First-principles data

Al4N3P (I-42m, No. 121) / PBEsol on HSE06 bands with spin–orbit coupling (remark: doubtful) / μ_h,c (300 K) 114.5 cm² V⁻¹ s⁻¹
WSSe (P-3m1, No. 164) / PBEsol on HSE06 bands with spin–orbit coupling (remark: doubtful) / μ_h,c (300 K) 166.7 cm² V⁻¹ s⁻¹ / hole mobility μ_h normal to the plane of strain at 300 K 166.7 cm² V⁻¹ s⁻¹
magnesium germanium phosphide (P-4m2, No. 115) / PBEsol on HSE06 bands with spin–orbit coupling (remark: doubtful) / μ_h,c (300 K) 40.30 cm² V⁻¹ s⁻¹
GaBP2 (R3m, No. 160) / PBEsol on HSE06 bands with spin–orbit coupling (remark: doubtful) / μ_h,c (300 K) 286.5 cm² V⁻¹ s⁻¹
ordered Si0.5Ge0.5 (P-6m2, No. 187), under an applied pressure of 1.5 GPa / PBEsol on HSE06 bands with spin–orbit coupling / μ_h,c (300 K) 2285 cm² V⁻¹ s⁻¹
AlBN2 (P-4m2, No. 115) / PBEsol on HSE06 bands with spin–orbit coupling (remark: doubtful) / μ_h,c (300 K) 66.58 cm² V⁻¹ s⁻¹
ordered MgS0.5Te0.5 (R3m, No. 160) / PBEsol on HSE06 bands with spin–orbit coupling (remark: doubtful) / μ_h,c (300 K) 1.485 cm² V⁻¹ s⁻¹